With DFT (PBEsol), we obtain for the (100) surface of EuC2 in I4/mmm (3.8 Å film) (remark: doubtful) a work function of 3.74 eV.
Calculations on a slab cut parallel to the (110) plane of Zr2NbIn intermetallic (roughly 12 Å in thickness, outermost In sites occupied by Pb) with r2SCAN meta-GGA yield a work function of 4.30 eV.
Calculations on the (100) surface of Ir2Co in C2/m (18.6 Å film) with r2SCAN meta-GGA yield a work function of 4.99 eV.
Calculations on the (100) face of Hf2PtAu intermetallic in P2_1/m, #11 (10.2 Å thin film) with r2SCAN+SOC yield a work function of 3.91 eV.